DFT results

crystal; symmetry; functional; cost of alternating chains (X) in HSE06 [eV/Å²]; cost of alternating along a chain (X) in HSE06 [eV/Å²]; least force constant against tilts in HSE06 [eV/Å² for each anion that moves]
tetragonal BaTiO3; P4mm; hybrid DFT (HSE06); 0.86; 29.1; 2.32
perovskite-type rubidium niobate; #38; hybrid DFT (HSE06); 1.02; 44.5; 3.1